Compound; System; Method; Remark; Result
In-Zn-O in the amorphous phase (In:Zn at. ratio 2:1); "In atom (neighbours O at 2.09, 2.16, 2.19, 2.23 and 2.32 Å; H at 1.87 Å; nearest metal In at 3.00 Å; 1.87 Å from the defect) at interstitial H (charge -1; as H on metal; nearest metals In at 1.9 Å, In at 1.9 Å, In at 2.5 Å, In at 3.1 Å and In at 3.4 Å)"; HSE06 ΔSCF on r2SCAN geometries; "not checked against measurements; a learned potential made the glass; the structure isn't a minimum in HSE06; usually not the lowest form at this charge; includes a lasting rearrangement of the glass; without the cell's charged background, about 0.2 eV higher per unit of positive charge"; core-level In 3d binding-energy shift (relative to its element's mean in the defect-free film) -0.03 eV
indium phosphide (InP); S–vacancy defect pair (S(P)–V(In)), charge -2, atom: In with 1 S at 2.55 Å and 3 P at 2.56 Å, 2.5 Å from the defect; r2SCAN ΔSCF; "such values missed their lab check, which had only other elements; one k-point can split like atoms by about 0.3 eV"; "core-level In 3d binding-energy shift (relative to the perfect crystal) -0.19 eV; initial-state part of the In 3d shift (relative to the perfect crystal) -0.25 eV; final-state (screening) part of the In 3d shift (relative to the perfect crystal) 0.06 eV"
amorphous In-Ga oxide (In:Ga = 3:1); "In atom (neighbours O at 2.11, 2.14, 2.15, 2.20, 2.24 and 2.30 Å; nearest metal Ga at 2.96 Å; 3.69 Å from the defect) at interstitial H (charge +1; as a hydroxyl; nearest metals In at 2.7 Å, In at 2.7 Å, In at 2.8 Å, In at 2.9 Å and In at 3.0 Å)"; LAK ΔSCF on r2SCAN geometries; "not checked against measurements; a learned potential made the glass; includes a lasting rearrangement of the glass; without the cell's charged background, about 0.2 eV higher per unit of positive charge"; core-level In 3d binding-energy shift (relative to its element's mean in the defect-free film) -0.19 eV
amorphous In-Ga-Zn oxide (In:Ga:Zn = 5:1:3); "In atom (neighbours O at 2.06, 2.13, 2.16 and 2.20 Å; H at 1.85 Å; nearest metal Zn at 3.10 Å; 1.85 Å from the defect) at an O vacancy holding one H (charge -1; as H on metal; the missing O was bonded to 4 In; nearest metals In at 1.8 Å, In at 1.9 Å, In at 2.1 Å, In at 2.8 Å and Ga at 3.7 Å)"; LAK ΔSCF on r2SCAN geometries; "not checked against measurements; a learned potential made the glass; it may ionize in a larger cell; metals trap two of the electrons, and in HSE06 such forms are almost never as stable as charge +1; without the cell's charged background, about 0.2 eV higher per unit of positive charge"; core-level In 3d binding-energy shift (relative to its element's mean in the defect-free film) -0.10 eV
amorphous In-Ga-Zn oxide (In:Ga:Zn = 2:3:1); "In atom (with a share of the trapped electrons; neighbours O at 2.18, 2.19, 2.23 and 2.24 Å; nearest metal Ga at 2.69 Å; 3.87 Å from the defect) at an O vacancy holding one H (charge -1; as H on metal; the missing O was bonded to 1 In, 1 Ga and 2 Zn; nearest metals Zn at 1.8 Å, Zn at 1.9 Å, Ga at 2.1 Å, In at 2.4 Å and In at 3.4 Å)"; r2SCAN ΔSCF; "not checked against measurements; a learned potential made the glass; metals trap two of the electrons, and in HSE06 such forms are almost never as stable as charge +1; without the cell's charged background, about 0.2 eV higher per unit of positive charge"; core-level In 3d binding-energy shift (relative to its element's mean in the defect-free film) -0.62 eV
amorphous In-Ga-Zn oxide (In:Ga:Zn = 3:1:1); "In atom (with a share of the trapped electrons; neighbours O at 2.09, 2.12 and 2.22 Å; nearest metal Ga at 2.74 Å; 1.74 Å from the defect) at an O vacancy with one H 3.6 Å away (charge -1; as H on metal; the missing O was bonded to 3 In; the metals nearest to the vacant site are Ga at 1.7 Å, In at 1.7 Å, In at 2.3 Å, In at 3.1 Å and In at 3.1 Å)"; LAK ΔSCF on r2SCAN geometries; "not checked against measurements; a learned potential made the glass; it may ionize in a larger cell; metals trap two of the electrons, and in HSE06 such forms are almost never as stable as charge +1; without the cell's charged background, about 0.2 eV higher per unit of positive charge"; core-level In 3d binding-energy shift (relative to its element's mean in the defect-free film) -0.37 eV
melt-quenched amorphous InGaZnO₄ (quench rate 3 K/ps); "In atom (neighbours O at 2.17, 2.17, 2.20, 2.23 and 2.34 Å; H at 1.93 Å; nearest metal Ga at 3.05 Å; 1.93 Å from the defect) at an O vacancy holding two H (charge +2; as one H on metal and a hydroxyl; the missing O was bonded to 2 In and 2 Zn; nearest metals In at 2.1 Å, In at 2.1 Å, Zn at 2.2 Å, Zn at 2.5 Å and Ga at 3.4 Å)"; r2SCAN ΔSCF; "not checked against measurements; a learned potential made the glass; without the cell's charged background, about 0.2 eV higher per unit of positive charge"; core-level In 3d binding-energy shift (relative to its element's mean in the defect-free film) 0.57 eV
In-Ga-O in the amorphous phase (In:Ga at. ratio 1:2); "In atom (with a share of the trapped electrons; neighbours O at 2.14, 2.20, 2.28, 2.34, 2.53 and 2.62 Å; nearest metal In at 2.69 Å; 2.66 Å from the defect) at interstitial H (charge -1; as a hydroxyl; nearest metals Ga at 2.4 Å, Ga at 2.6 Å, In at 2.7 Å, Ga at 2.9 Å and In at 2.9 Å)"; r2SCAN ΔSCF; "not checked against measurements; a learned potential made the glass; metals trap two of the electrons, and in HSE06 such forms are almost never as stable as charge +1; includes a lasting rearrangement of the glass; without the cell's charged background, about 0.2 eV higher per unit of positive charge"; core-level In 3d binding-energy shift (relative to its element's mean in the defect-free film) -0.21 eV
amorphous oxide with a metal composition of In:Ga:Zn = 2:1:1; "In atom (with a share of the trapped electrons; neighbours O at 2.10, 2.10, 2.21, 2.32 and 2.33 Å; nearest metal In at 2.89 Å; 2.29 Å from the defect) at an O vacancy (charge 0; the missing O was bonded to 3 In and 1 Zn; nearest metals In at 1.8 Å, Zn at 2.1 Å, In at 2.3 Å, In at 2.3 Å and Ga at 3.3 Å)"; HSE06 ΔSCF on r2SCAN geometries; "not checked against measurements; a learned potential made the glass"; core-level In 3d binding-energy shift (relative to its element's mean in the defect-free film) -0.30 eV